Q: What does MACE-MPA-0 (machine-learned potential) give for ordered Sc0.5Ga0.5N (P4/mmm)?
A: The energy relative to the Fd-3m ordering is 56.92 meV/atom.